First-principles data

Task: estimate the r²SCAN result for Ca1 F10 Sr4 [I4/m, #87].
Answer: zz component of the Sr electric-field-gradient tensor in its principal axis system 0.90 ×10²¹ V/m², EFG asymmetry parameter η at the Sr site 0.84, magnitude of e²qQ/h at the Sr site 6.64 MHz, max. NQR freq. (Sr) 1.04 MHz, zz component of the Ca electric-field-gradient tensor in its principal axis system 0.021 ×10²¹ V/m² and EFG asymmetry parameter η at the Ca site 0.00